A C atom (bonded to H, O and 2 C) of intact adsorbed AlMe2(OiPr) on α-cristobalite SiO2(101) with 4.9 F per nm² (coverage 0.61 per nm²) was studied in HSE06 ΔSCF on r²SCAN+rVV10 geometries (remark: its lab check passed, but had no case like this), where its E_B(C 1s) (adsorbate-free surface E_vac = 0, calibrated to one experimental line) equals 293.36 eV.
Within PBEsol ΔSCF on r²SCAN+rVV10 geometries, a C atom (in C4H10Ga; bonded to 3 H and C; 2.0 Å above the adsorbate-free surface's top heavy atom) of the adsorbed product of the step O-H* + GaEt3 → O-GaEt2* + C2H6 on hydroxylated monoclinic HfO2(-111) surface (2.3 terminal OH/nm², 2.3 bridging OH/nm²) (surface coverage 0.76 nm⁻²) (remark: its lab check passed, but had no case like this; the product may have lower forms) is found to have an E_B(C 1s) (adsorbate-free surface E_vac = 0, calibrated to one experimental line) of 289.51 eV.
Within r²SCAN ΔSCF on r²SCAN+rVV10 geometries, a C atom (bonded to O and Mo; one of 6 alike) of intact adsorbed Mo(CO)6 on clean anatase-TiO2(101) slab (surface coverage 0.86 nm⁻²) (remark: its lab check passed, but had no case like this) is found to have an E_B(C 1s) (adsorbate-free surface E_vac = 0, calibrated to one experimental line) of 293.22 eV.
A C atom (bonded to H, N and C; one of 2 alike) of intact adsorbed pyridine on bare zinc-blende ZnS(110) (surface coverage 0.82 nm⁻²) was studied in HSE06 ΔSCF on r²SCAN+rVV10 geometries (remark: its lab check passed, but had no case like this; less sure, as electrons probably drifted into a level that the hole pulls down), where its E_B(C 1s) (adsorbate-free surface E_vac = 0, calibrated to one experimental line) equals 291.64 eV.
Within PBEsol ΔSCF on r²SCAN+rVV10 geometries, a C atom (in a molecule with no bond to the surface; bonded to 4 C; C-C 1.53 to 1.54 Å) of intact adsorbed 2,2,6,6-tetramethyl-3,5-heptanedione (enol) on hydroxylated (0001) surface of α-Al2O3 with a bridging OH density of 15.3 nm⁻² (surface coverage 0.73 nm⁻²) (remark: its lab check passed, but had no case like this) is found to have an E_B(C 1s) (adsorbate-free surface E_vac = 0, calibrated to one experimental line) of 290.31 eV.
A C atom (in CH3; bonded to 3 H, and to Si of the surface) of reacted HfCp2Me2 (split into C11H13FHf (with F from the slab, with no bond to the surface) and CH3 (on Si)) on β-Si3N4(0001) with 6.0 F and 6.0 NH per nm² (surface coverage 0.67 nm⁻²) was studied in HSE06 ΔSCF on r²SCAN+rVV10 geometries (remark: its lab check passed, but had no case like this; other products may be lower), where its E_B(C 1s) (adsorbate-free surface E_vac = 0, calibrated to one experimental line) equals 289.42 eV.
A C atom (bonded to H and 2 C; C-C 1.36 to 1.49 Å) of intact adsorbed aniline on bare Si(111), with adatoms and rest atoms (2×2) (coverage 0.65 per nm²) was studied in HSE06 ΔSCF on r²SCAN+rVV10 geometries (remark: the real surface's full reconstruction is left out), where its E_B(C 1s) (adsorbate-free surface E_vac = 0, calibrated to one experimental line) equals 288.33 eV.
Within r²SCAN ΔSCF on r²SCAN+rVV10 geometries, a C atom (in C6H14N; bonded to 3 H and C; C-C 1.53 Å; one of 2 alike) of the adsorbed product of the step SiH3(NiPr2) → SiH3* + NiPr2* on bare AlN(10-10) surface (surface coverage 1.08 nm⁻²) (remark: its lab check passed, but had no case like this; the product may have lower forms) is found to have an E_B(C 1s) (adsorbate-free surface E_vac = 0, calibrated to one experimental line) of 290.02 eV.